We ran MS-PBEl on CrFeSiGe [P4/nmm] (superlattice, 1/1 stacking) and found that its magnetic moment is 0.46 μB per atom.
We ran MS-PBEl on ZrPtSi2 [Cmcm] and found that its density of states within about 0.4 eV of the Fermi level is 0.237 states/eV per atom.
When Ni6MnBi [R-3m] (superlattice, 2/2 stacking) is calculated with HSE06, the magnetic moment is 1.00 μB per atom.
When TlInSn2Bi2 [Pm] (2 + 2 superlattice) is calculated with mBEEF, the formation energy is 0.11 eV per atom.
When a sheet of Te2As2S (two layers, parallel, Te over S) is calculated with LDA, the electron affinity is 4.36 eV.
We ran vdW-DF-cx on BaSr2TeS2 [Cc] (remark: doubtful: it includes the strain energy of another functional's geometry) and found that its formation energy is -2.24 eV per atom.
When Hf2Nb2C2SeS [P-6m2] (superlattice, 1/1 stacking) is calculated with r²SCAN+rVV10, the density of states within about 0.4 eV of the Fermi level is 0.352 states/eV per atom.
We ran r²SCAN on ZnCrN2 [P6_3mc] and found that its density is 6.515 g/cm³, its mean distance to the nearest neighbour is 1.937 Å, its lattice constant a is 2.767 Å, its lattice constant c is 11.18 Å and its mean distance from Cr to its 6 nearest neighbours is 1.985 Å.
When TiNbFe3Pt3 [Pmm2] (1 + 1 superlattice) is calculated with r²SCAN (remark: doubtful: it includes the strain energy of another functional's geometry), the formation energy is -0.46 eV per atom.
When Ti2Pb [Cmcm] is calculated with r²SCAN, the volume is 19.1 Å³ per atom.
We ran r²SCAN on NbMoC2 [P6_3/mmc] and found that its formation energy is -0.10 eV per atom.
We ran r²SCAN on Ca2Pt2Cd [Immm] and found that its density is 8.646 g/cm³, its mean distance to the nearest neighbour is 2.818 Å, its lattice constant a is 4.451 Å, its lattice constant b is 5.896 Å, its lattice constant c is 8.530 Å and its mean distance from Cd to its 4 nearest neighbours is 2.755 Å.